Crystal  Space group  System  Theory  Total spin magnetic moment of the cell [Bohr magnetons]  Largest atomic spin magnetic moment [Bohr magnetons]
Fr2NaFeCl6  Fm-3m  neutral Cl vacancy defect (Vac(Cl)), 30-atom cell  GGA-PBEsol  14  3.811